{"formula": "4H-SiC(000-1) with one H on each top C atom, after adsorbing 2.0 H per nm²", "case": "reaction 1/2 H2(g) → H(surface), 0.98 nm² cell", "xc": "RPA@PBEsol//r2SCAN+rVV10", "remark": "r2SCAN+rVV10 missed its lab check on metals; a rebuilt layer, which a real surface needn't reach; on the hexagonally stacked one of this polytype's two terraces", "mean ΔE_rxn from zero up to this coverage [eV]": 0.39}
{"formula": "initially bare Si(100), with buckled dimers (p(2×2)), after adsorbing 10.2 I per nm²", "case": "reaction I(g) → I(surface), 1.18 nm² cell", "xc": "rev-vdW-DF2//r2SCAN+rVV10", "remark": "r2SCAN+rVV10 missed its lab check on metals; a rebuilt layer, which a real surface needn't reach", "mean ΔE_rxn from zero up to this coverage [eV]": -2.31}
{"formula": "initially bare α-Al2O3(1-102), after replacing 12.3 O per nm² by S", "case": "reaction O(surface) + 1/2 S2(g) → S(surface) + 1/2 O2(g), 1.22 nm² cell", "xc": "r2SCAN+rVV10", "remark": "not checked against measurements; a rebuilt layer, which a real surface needn't reach", "mean ΔE_rxn from zero up to this coverage [eV]": 2.51}
{"formula": "GaN(0001) with F:Ga(top) = 3:4 after 1.0 HF per nm² have adsorbed", "case": "reaction HF(g) → HF(surface, split or whole), 1.05 nm² cell", "xc": "r2SCAN+rVV10", "remark": "not checked against measurements; the polar slab has an unscreened field", "mean ΔE_rxn from zero up to this coverage [eV]": -1.32}
{"formula": "initially bare (001)-oriented monoclinic WO3 with 2.8 × 10¹⁴ S atoms/cm² incorporated in place of O", "case": "reaction O(surface) + H2S(g) → S(surface) + H2O(g), 1.08 nm² cell", "xc": "HSE06//r2SCAN+rVV10", "remark": "not checked against measurements", "mean ΔE_rxn from zero up to this coverage [eV]": 0.13, "avg. reaction energy, initial coverage 1.8 nm⁻², final coverage as stated [eV]": 0.14}
{"formula": "Rh(111) + 8.0 O/nm² (adsorbed on the bare surface)", "case": "reaction 1/2 O2(g) → O(surface), 0.75 nm² cell", "xc": "RPBE//r2SCAN+rVV10", "remark": "r2SCAN+rVV10 missed its lab check; r2SCAN+rVV10's magnetism here may be an artefact", "mean ΔE_rxn from zero up to this coverage [eV]": -1.38, "avg. reaction energy, initial coverage 5.4 nm⁻², final coverage as stated [eV]": -0.97}
{"formula": "Nb(110) + 6.5 S/nm² (adsorbed on the bare surface)", "case": "reaction S(g) → S(surface), 0.92 nm² cell", "xc": "RPBE//r2SCAN+rVV10", "remark": "r2SCAN+rVV10 missed its lab check", "mean ΔE_rxn from zero up to this coverage [eV]": -5.71}
{"formula": "originally bare rutile-type SnO2(110) slab with 0.8 O nm⁻² removed and 2 F added in place of each", "case": "reaction O(surface) + F2(g) → 2 F(surface) + 1/2 O2(g), 1.29 nm² cell", "xc": "HSE06//r2SCAN+rVV10", "remark": "not checked against measurements; sensitive to the slab's thickness", "mean ΔE_rxn from zero up to this coverage [eV]": -5.10}
{"formula": "initially bare Pd(111), after adsorbing 5.1 Cl per nm²", "case": "reaction HCl(g) → Cl(surface) + 1/2 H2(g), 0.79 nm² cell", "xc": "RPBE//r2SCAN+rVV10", "remark": "r2SCAN+rVV10 missed its lab check; its electronic state is in doubt; r2SCAN+rVV10's magnetism here may be an artefact", "mean ΔE_rxn from zero up to this coverage [eV]": -0.33}
{"formula": "initially bare (100) surface of ZrN after N→O exchange of 9.5 per nm²", "case": "reaction N(surface) + H2O(g) + 1/2 H2(g) → O(surface) + NH3(g), 0.84 nm² cell", "xc": "RPBE//r2SCAN+rVV10", "remark": "not checked against measurements", "mean ΔE_rxn from zero up to this coverage [eV]": -0.11, "avg. reaction energy, initial coverage 7.2 nm⁻², final coverage as stated [eV]": -0.14}
{"formula": "initially clean Ge(100)-p(2×2) with buckled dimers after adsorption of 6.3 I atoms per nm²", "case": "reaction I(g) → I(surface), 1.28 nm² cell", "xc": "HSE06//r2SCAN+rVV10", "remark": "r2SCAN+rVV10 missed its lab check on metals", "mean ΔE_rxn from zero up to this coverage [eV]": -2.37}
{"formula": "rearranged form of bare C54-TiSi2(001), after adsorbing 11.5 F per nm²", "case": "reaction HF(g) → F(surface) + 1/2 H2(g), 1.57 nm² cell", "xc": "r2SCAN+rVV10", "remark": "not checked against measurements; a rebuilt layer, which a real surface needn't reach", "mean ΔE_rxn from zero up to this coverage [eV]": -1.61}
{"formula": "initially unpassivated InP(110) with iodine adsorbed to an areal density of 5.4 atoms/nm²", "case": "reaction HI(g) → I(surface) + 1/2 H2(g), 1.47 nm² cell", "xc": "RPBE//r2SCAN+rVV10", "remark": "r2SCAN+rVV10 missed its lab check on metals; a rebuilt layer, which a real surface needn't reach", "mean ΔE_rxn from zero up to this coverage [eV]": -0.83}
{"formula": "diamond(100) slab with Cl surface coverage of 19.8 atoms per square nanometre, built from the bare (2×1) surface with symmetric dimers", "case": "reaction 1/2 Cl2(g) → Cl(surface), 1.01 nm² cell", "xc": "HSE06//r2SCAN+rVV10", "remark": "r2SCAN+rVV10 missed its lab check on metals; a rebuilt layer, which a real surface needn't reach; r2SCAN+rVV10's magnetism here may be an artefact", "mean ΔE_rxn from zero up to this coverage [eV]": -0.45, "avg. reaction energy, initial coverage 15.8 nm⁻², final coverage as stated [eV]": 0.75}
{"formula": "initially unpassivated GaAs(110) with oxygen adsorbed to an areal density of 26.6 atoms/nm²", "case": "reaction 1/2 O2(g) → O(surface), 1.35 nm² cell", "xc": "r2SCAN+rVV10", "remark": "this method missed its lab check on metals; a rebuilt layer, which a real surface needn't reach", "mean ΔE_rxn from zero up to this coverage [eV]": -2.46, "avg. reaction energy, initial coverage 17.7 nm⁻², final coverage as stated [eV]": -2.39}
{"formula": "restructured clean m-ZrO2(001) after substituting 2 F for each of 5.6 O atoms per nm²", "case": "reaction O(surface) + 2 HF(g) → 2 F(surface) + H2O(g), 1.07 nm² cell", "xc": "RPBE//r2SCAN+rVV10", "remark": "not checked against measurements", "mean ΔE_rxn from zero up to this coverage [eV]": -1.73, "avg. reaction energy, initial coverage 2.8 nm⁻², final coverage as stated [eV]": -1.38}